Calculated properties

DFT-HSE06 run on NbCo3, (0001)-oriented film, thickness t ≈ 14 Å finished: magnetic moment = 0.67 μB per atom
DFT-PBEsol run on FeIr2 (100) surface [C2/m, No. 12], 9.3 Å slab (remark: not the ground state) finished: magnetic moment = 0.83 μB per atom
EV93 run on CsCuF3 (100) surface [P4/mbm, No. 127], 9.7 Å slab finished: magnetic moment = 0.10 μB per atom
DFT-r2SCAN run on Fe3Pd4Ni2 [C2/m, No. 12] finished: magnetic moment = 1.37 μB per atom